Simulation summary

## orthorhombic CaRuCu (space group Imma, No. 74)
DFT-r2SCAN results
resistivity times mean free path along worst axis: 32.3 ×10⁻¹⁶ Ω m²

## La3NiGa3 (space group C2/m)
DFT-r2SCAN results
resistivity times mean free path along worst axis: 33.2 ×10⁻¹⁶ Ω m²